Computed values

crystal, symmetry, case, method, remark, result
Bi5Ga3Cl12, R-3c, "(10-14) slab, terminated by Cl over Ga, Cl, Cl, BiCl, Cl, Cl and Bi", r²SCAN+rVV10, -, theoretical band gap at the surface 1.91 eV
Cu2Al2Se3S, C2, V on Cu's site, hybrid DFT (HSE06), -, E(1+/0) - E_VBM 1.74 eV; donor ionization energy (1+/0) 0.72 eV; acceptor ionization energy (0/1−) 2.46 eV; E_CBM - E(0/1−) 0.00 eV
4H-SiC, P63mc, "Mo on Si's site, site 2a at 0 0 0", r²SCAN with HSE06 band edges, -, E(2+/1+) - E_VBM 0.81 eV; E_CBM - E(2+/1+) 2.33 eV; E(1+/0) - E_VBM 1.37 eV; donor ionization energy (1+/0) 1.77 eV
CaBi2O6, P-31m, -, DFT (r2SCAN), -, E_hull 28 meV atom⁻¹; cohesive energy 4.11 eV/atom; volumetric mass density 6.94 g/cm3; DFT+SOC formation energy -1.375 eV/atom
BaAg2Te2, Pnma, "neutral Ag vacancy, site 4c at 0.06 0.25 0.55, Ag-rich", r²SCAN+rVV10, -, formation energy before relaxation 0.45 eV
BaCaZnP2, Cmc21, La on Ca's site, DD-RSH-CAM, -, E(1+/0) - E_VBM 1.25 eV; donor ionization energy (1+/0) 0.02 eV
NbIrSi, Pnma, "(210) surface, ending in Si over Nb", DFT (r2SCAN), -, scalar surface stress ½ Tr f (positive if tensile) 3.5 N/m
delafossite AgScO2, -, nitrogen-for-oxygen substitution, r²SCAN with HSE06 band edges, -, number of unpaired spins in charge state +1 2; number of unpaired spins in charge state 0 1; number of unpaired spins in charge state -1 0.00
Zr3SnO8, P-43m, "(111) surface, ending in 3 O over O, from the bulk band edges", DFT (r2SCAN), -, IP 7.3 eV
α-SrCN2, -, strontium vacancy, hybrid DFT (HSE06), further charges may be stable, E(0/2−) - E_VBM 1.51 eV; E_CBM - E(0/2−) 3.32 eV
(V0.375Fe0.625)2O3, R-3c, substitutionally disordered alloy, r²SCAN+U, -, heat of formation -2.0 eV/atom
CuGaTeS, Cc, sulfur vacancy, r²SCAN with HSE06 band edges, -, E(2+/0) - E_VBM 0.09 eV; E_CBM - E(2+/0) 1.53 eV; E(0/2−) - E_VBM 1.09 eV; E_CBM - E(0/2−) 0.54 eV